Calculations on the gas-phase reaction SiPhCl3 → SiCl3 + Ph with ωB97M-V//PBE0-D3(BJ) (remark: not checked against measurements) yield a bond dissociation energy at 298 K (as an enthalpy) of 434.5 kJ mol⁻¹, a Gibbs free energy change of the reaction at 298 K and 1 bar of 381 kJ mol⁻¹, a Gibbs free energy change of the reaction at 500 K and 1 bar of 343 kJ mol⁻¹ and a Gibbs free energy change of the reaction at 700 K and 1 bar of 305 kJ mol⁻¹. Calculations on the gas-phase reaction ScCp2(tBu) → ScCp2 + tBu with ωB97M-V//PBE0-D3(BJ) (remark: not checked against measurements) yield a bond dissociation energy at 298 K (as an enthalpy) of 199.8 kJ mol⁻¹, a Gibbs free energy change of the reaction at 298 K and 1 bar of 133 kJ mol⁻¹, a Gibbs free energy change of the reaction at 500 K and 1 bar of 90 kJ mol⁻¹ and a Gibbs free energy change of the reaction at 700 K and 1 bar of 47 kJ mol⁻¹.